Computed values

HfTiSiGeO8 (Imm2); DFT (LDA) (remark: doubtful: it includes the strain energy of another functional's geometry); HfTiGe2O8–HfTiSi2O8 mixing energy (Imm2 endmembers as reference): 2.341 meV atom⁻¹